Computed values

Ag2CdSnO4 [P4mm] by optB88-vdW (remark: doubtful: it includes the strain energy of another functional's geometry) → E<sub>f</sub> -0.61 eV per atom